DFT results

Formula; Case; Method; Remark; Result
breaking of the Si–N bond by aqueous HF plus H3O⁺ in a Si(NHSiH3)(OSiH3)(OH)-NHSiH3 cluster representing silicon oxynitride; with 3 extra water molecules treated explicitly, 1 mol L⁻¹ preassembled etchant, via an associative pathway; LC-ωPBE-D3(BJ)/SMD//B3LYP-D4; this method missed its lab check; "Gibbs energy of the reactant complex relative to the separated reactants (25 °C) 15.4 kJ/mol; Gibbs energy of the first transition state relative to the separated reactants (Si-F forms and H transfer, 25 °C) 32.6 kJ/mol; Gibbs energy of the first intermediate relative to the separated reactants (adduct, 25 °C) -6.2 kJ/mol; Gibbs energy of the second intermediate relative to the separated reactants (adduct, 25 °C) -6.9 kJ/mol; Gibbs energy of the second transition state relative to the separated reactants (H transfer, 25 °C) -7.6 kJ/mol; Gibbs energy of the third intermediate relative to the separated reactants (adduct, 25 °C) -29.6 kJ/mol"
cleavage of the Si–C bond in SiF3-CH3, a molecular model of low-k organosilicate glass, by aqueous HF; no further explicit waters, etchant at 1 mol/L, direct path with no adduct; ωB97M-V/C-PCM//B3LYP-D4; this method missed its lab check; "Gibbs energy of the reactant complex relative to the separated reactants (25 °C) 21.7 kJ/mol; Gibbs energy of the transition state relative to the separated reactants (Si-F forms, Si-C breaks and H transfer, 25 °C) 177.4 kJ/mol; Gibbs energy of the product complex relative to the separated reactants (25 °C) -74.7 kJ/mol"
H2SO4-facilitated splitting of the Si–N linkage of Si(NH2)3-NH2 (a molecular model of silicon nitride) by water in aqueous media; with 3 extra water molecules treated explicitly, 1 mol L⁻¹ preassembled etchant, via an associative pathway; r2SCAN-D4/SMD//B3LYP-D4; this method missed its lab check; "Gibbs energy of the reactant complex relative to the separated reactants (25 °C) -46.8 kJ/mol; Gibbs energy of the first transition state relative to the separated reactants (Si-O forms, 25 °C) -35.4 kJ/mol; Gibbs energy of the first intermediate relative to the separated reactants (adduct, 25 °C) -79.0 kJ/mol; Gibbs energy of the second intermediate relative to the separated reactants (adduct, 25 °C) -106.8 kJ/mol; Gibbs energy of the third transition state relative to the separated reactants (2 H transfers, 25 °C) -105.2 kJ/mol; Gibbs energy of the third intermediate relative to the separated reactants (adduct, 25 °C) -127.4 kJ/mol"
aqueous cleavage of the As-O bond of As(OH)2-OAs(OH)2 (a cluster model of the native oxide of a III-V compound of As) by HCl; direct reaction with 1 M pre-associated etchant without forming an adduct, 3 extra explicit solvent waters; LC-ωPBE-D3(BJ)/SMD//B3LYP-D4; this method missed its lab check; "Gibbs energy of the reactant complex relative to the separated reactants (25 °C) 13.8 kJ/mol; Gibbs energy of the transition state relative to the separated reactants (As-Cl forms, As-O breaks and H transfer, 25 °C) 56.3 kJ/mol; Gibbs energy of the product complex relative to the separated reactants (25 °C) 13.5 kJ/mol"
breaking of the Al-O bond in a cluster model of Al2O3, AlF2(H2O)-OAl(OH)2(H2O), by aqueous H2O2 along a pathway that preserves the latter's O-O bond; 3 additional explicit water molecules, 1 M etchant, pathway in which the metal first binds the incoming group; PBE0-D3(BJ)/SMD//B3LYP-D4; "this method missed its lab check; includes the metal's uptake of water; the metal may hold too few waters; forms with a further bridge, which can be much lower, were left out"; "Gibbs energy of the reactant complex relative to the separated reactants (25 °C) -14.5 kJ/mol; Gibbs energy of the first transition state relative to the separated reactants (Al-O forms, 25 °C) 4.1 kJ/mol; Gibbs energy of the first intermediate relative to the separated reactants (with the bond whole and a new group other than water on the metal, 25 °C) -1.7 kJ/mol; Gibbs energy of the second transition state relative to the separated reactants (2 H transfers, 25 °C) 4.6 kJ/mol; Gibbs energy of the second intermediate relative to the separated reactants (with the bond whole and a new group other than water on the metal, 25 °C) 4.6 kJ/mol; Gibbs energy of the third transition state relative to the separated reactants (Al-O breaks, 25 °C) 34.0 kJ/mol"
the aqueous cleavage of the Si-Si bond of Si(OH)3-SiH3 (a cluster model of silicon) by HF with H3O⁺; 3 further explicit waters, etchant at 1 mol/L, its parts already together, associative path; DLPNO-CCSD(T)/CBS//B3LYP-D4 plus ωB97M-V/SMD solvation; this method missed its lab check; "Gibbs energy of the reactant complex relative to the separated reactants (25 °C) 27.7 kJ/mol; Gibbs energy of the first transition state relative to the separated reactants (Si-F forms and H transfer, 25 °C) 65.7 kJ/mol; Gibbs energy of the intermediate relative to the separated reactants (adduct, 25 °C) 61.6 kJ/mol; Gibbs energy of the second transition state relative to the separated reactants (Si-Si breaks and 2 H transfers, 25 °C) 103.2 kJ/mol; Gibbs energy of the product complex relative to the separated reactants (25 °C) -112.9 kJ/mol"
the aqueous oxidation of the Si-Ge bond of SiH(GeH3)(OH)-GeH3 (a cluster model of SiGe) by HO2⁻; 3 further explicit waters, etchant at 1 mol/L, multistep oxidation; ωB97M-V/SMD//B3LYP-D4; this method missed its lab check; "Gibbs energy of the reactant complex relative to the separated reactants (25 °C) -13.7 kJ/mol; Gibbs energy of the first transition state relative to the separated reactants (Si-O forms, 25 °C) 18.9 kJ/mol; Gibbs energy of the intermediate relative to the separated reactants (adduct, 25 °C) -4.4 kJ/mol; Gibbs energy of the second transition state relative to the separated reactants (Ge-O forms, Si-Ge breaks, O-O breaks and H transfer, 25 °C) 15.5 kJ/mol; Gibbs energy of the product complex relative to the separated reactants (25 °C) -462.6 kJ/mol"
the aqueous cleavage of the Si-O bond of Si(OH)3-OPO(OH)2 (a cluster model of phosphosilicate glass) by H3PO4; 3 further explicit waters, etchant at 1 mol/L, associative path; ωB97M-V/C-PCM//B3LYP-D4; this method missed its lab check; "Gibbs energy of the reactant complex relative to the separated reactants (25 °C) -1.9 kJ/mol; Gibbs energy of the first transition state relative to the separated reactants (Si-O forms, 25 °C) 11.1 kJ/mol; Gibbs energy of the intermediate relative to the separated reactants (adduct, 25 °C) 9.0 kJ/mol; Gibbs energy of the second transition state relative to the separated reactants (Si-O breaks, 25 °C) 17.9 kJ/mol; Gibbs energy of the product complex relative to the separated reactants (25 °C) 7.8 kJ/mol"
splitting of Si(CH3)2(OH)–CH3 (a cluster mimicking low-k organosilica) at the Si–C bond by HF2⁻ under aqueous conditions; direct reaction in 1 M etchant without forming an adduct, 3 extra explicit solvent waters; PBE0-D3(BJ)/SMD//B3LYP-D4; this method missed its lab check; "Gibbs energy of the reactant complex relative to the separated reactants (25 °C) 21.1 kJ/mol; Gibbs energy of the transition state relative to the separated reactants (Si-F forms, Si-C breaks and H transfer, 25 °C) 170.0 kJ/mol; Gibbs energy of the product complex relative to the separated reactants (25 °C) -74.6 kJ/mol"
reaction [B(OH)3–F]⁻(aq) + H2O (B–F bond scission); 3 further explicit waters, in pure water, dissociative path; ωB97M-V/C-PCM//B3LYP-D4; this method missed its lab check; "Gibbs energy of the reactant complex relative to the separated reactants (25 °C) -4.4 kJ/mol; Gibbs energy of the first transition state relative to the separated reactants (B-F breaks, 25 °C) 30.3 kJ/mol; Gibbs energy of the intermediate relative to the separated reactants (with the bond broken and nothing in its place, 25 °C) -4.8 kJ/mol; Gibbs energy of the second transition state relative to the separated reactants (B-O forms, 25 °C) 32.2 kJ/mol; Gibbs energy of the product complex relative to the separated reactants (25 °C) 30.2 kJ/mol"
cleavage of the Si–O bond in Si(CH3)2F-OSiH3, a molecular model of low-k organosilicate glass, by aqueous H3PO4; microsolvated by 3 extra waters, 1 mol/L etchant, associative route; ωB97M-V/C-PCM//B3LYP-D4; this method missed its lab check; "Gibbs energy of the reactant complex relative to the separated reactants (25 °C) 32.3 kJ/mol; Gibbs energy of the intermediate relative to the separated reactants (adduct, 25 °C) 89.1 kJ/mol; Gibbs energy of the second transition state relative to the separated reactants (Si-O breaks and 3 H transfers, 25 °C) 96.0 kJ/mol; Gibbs energy of the product complex relative to the separated reactants (25 °C) 25.6 kJ/mol"
aqueous cleavage of the Si-O bond of Si(OH)3-OH by HF with HCl; with 3 extra water molecules treated explicitly, 1 mol L⁻¹ preassembled etchant, via an associative pathway; ωB97M-V/C-PCM//B3LYP-D4; this method missed its lab check; "Gibbs energy of the reactant complex relative to the separated reactants (25 °C) 10.3 kJ/mol; Gibbs energy of the first transition state relative to the separated reactants (Si-F forms and H transfer, 25 °C) 60.8 kJ/mol; Gibbs energy of the first intermediate relative to the separated reactants (adduct, 25 °C) 31.9 kJ/mol; Gibbs energy of the second transition state relative to the separated reactants (2 H transfers, 25 °C) 41.7 kJ/mol; Gibbs energy of the second intermediate relative to the separated reactants (adduct, 25 °C) 16.2 kJ/mol; Gibbs energy of the third intermediate relative to the separated reactants (adduct, 25 °C) 14.9 kJ/mol"
the aqueous cleavage of the Al-N bond of Al(OH)2(H2O)-NHAl(OH)2(H2O) (a cluster model of AlN) by HO2⁻ (keeping its O-O bond); 3 further explicit waters, etchant at 1 mol/L, a path on which the metal first binds the new group; LC-ωPBE-D3(BJ)/SMD//B3LYP-D4; "this method missed its lab check; includes the metal's uptake of water; the metal may hold too few waters; forms with a further bridge, which can be much lower, were left out"; "Gibbs energy of the reactant complex relative to the separated reactants (25 °C) -53.1 kJ/mol; Gibbs energy of the first transition state relative to the separated reactants (Al-O forms and 2 H transfers, 25 °C) -0.2 kJ/mol; Gibbs energy of the intermediate relative to the separated reactants (with the bond whole and a new group other than water on the metal, 25 °C) -40.1 kJ/mol; Gibbs energy of the second transition state relative to the separated reactants (Al-N breaks, 25 °C) 19.1 kJ/mol; Gibbs energy of the product complex relative to the separated reactants (25 °C) -71.2 kJ/mol"
aqueous cleavage of the Ge-O bond of Ge(OH)3-OSiH3 (a cluster model of SiGe's oxide) by NH2OH (by its O); microsolvated by 3 extra waters, 1 mol/L etchant, associative route; LC-ωPBE-D3(BJ)/SMD//B3LYP-D4; this method missed its lab check; "Gibbs energy of the reactant complex relative to the separated reactants (25 °C) 22.4 kJ/mol; Gibbs energy of the first transition state relative to the separated reactants (Ge-O forms, 25 °C) 42.5 kJ/mol; Gibbs energy of the intermediate relative to the separated reactants (adduct, 25 °C) 15.1 kJ/mol; Gibbs energy of the second transition state relative to the separated reactants (Ge-O breaks and H transfer, 25 °C) 63.7 kJ/mol; Gibbs energy of the product complex relative to the separated reactants (25 °C) 28.9 kJ/mol"
the aqueous cleavage of the Zr-O bond of Zr(OH)2F-OZr(OH)3 (a cluster model of ZrO2) by water; 3 further explicit waters, in pure water, hydrolysis; ωB97M-V/C-PCM//B3LYP-D4; "this method missed its lab check; includes the metal's uptake of water; the metal may hold too few waters; forms with a further bridge, which can be much lower, were left out"; "Gibbs energy of the reactant complex relative to the separated reactants (25 °C) -145.8 kJ/mol; Gibbs energy of the transition state relative to the separated reactants (Zr-O breaks, 25 °C) -74.6 kJ/mol; Gibbs energy of the product complex relative to the separated reactants (25 °C) -91.8 kJ/mol"
aqueous Si(OH)3-OSiH3 + HF reaction (Si–O cleavage, SiO2 cluster model); microsolvated by 3 extra waters, 1 mol/L etchant, associative route; PBE0-D3(BJ)/SMD//B3LYP-D4; this method missed its lab check; "Gibbs energy of the reactant complex relative to the separated reactants (25 °C) 12.3 kJ/mol; Gibbs energy of the first transition state relative to the separated reactants (Si-F forms and 2 H transfers, 25 °C) 58.3 kJ/mol; Gibbs energy of the first intermediate relative to the separated reactants (adduct, 25 °C) 35.3 kJ/mol; Gibbs energy of the second intermediate relative to the separated reactants (adduct, 25 °C) 44.3 kJ/mol; Gibbs energy of the product complex relative to the separated reactants (25 °C) 10.1 kJ/mol"